DFT results

Task: estimate the DFT (r2SCAN) result for TiTaN (P2/m).
Answer: shear modulus 149 GPa and Young's modulus 374 GPa

Task: estimate the r²SCAN+rVV10 result for Ti4SnO10 (P-1, No. 2).
Answer: shear modulus 107 GPa and Young's modulus 275 GPa

Q: What does r²SCAN+rVV10 give for AuSn3Se2 (I4/mmm, No. 139)?
A: The shear modulus is 26 GPa and the Young's modulus is 69 GPa.

Q: What does DFT (r2SCAN) give for Hf3PN (Cmcm, No. 63)?
A: The shear modulus is 120 GPa and the Young's modulus is 298 GPa.